{"compound": "Na₃Ag₃Sb₂", "space_group": "R-3m, no. 166", "method": "r2SCAN+rVV10 shifted to the HSE06 gap", "calculated onset above band gap [eV]": 0.32, "onset of direct absorption at 10 per μm [eV]": 1.36, "direct absorption at 589 nm [per μm]": 52, "efficiency of an ideal solar cell 0.5 μm thick by direct absorption [%]": 17.0}